Simulation summary

Ti2NbAl3 (space group Cmmm), In_Al (next to 4 Al, 2 Nb and 6 Ti), 1 in 18; DFT-HSE06; ΔE_sub: 0.6 eV
Ti3Pt4Si4 (space group C2/m), Sn_Si (next to 6 Pt and 3 Ti), 1 in 12; r²SCAN+SOC; ΔE_sub: 1.8 eV
orthorhombic WP, Ag_W, 1 in 16; r²SCAN+SOC; ΔE_sub: 2.1 eV
ordered ZnIn1.5Al0.5O4 (space group R-3m), Pb_In, 1 in 6; PET-OMat-S (machine-learned potential); ΔE_sub: 2.6 eV
ordered Cd0.6Hg0.4Te (space group Cm), As_Te (site 2 of 5), 1 in 15; DFT-r2SCAN (remark: doubtful); ΔE_sub: 1.3 eV
CaNi2Zn3 (space group P6/mmm), Fe_Ni, 1 in 12; DFT-PBEsol; ΔE_sub: 1.1 eV
Sc4Pd2AuIn (space group R-3m), Ni_Pd, 1 in 8; MACE-MPA-0 (machine-learned potential); ΔE_sub: 0.9 eV
stannite-type Cu2ZnSnS4, Ag_Cu, 1 in 10; DFT-r2SCAN; ΔE_sub: 0.5 eV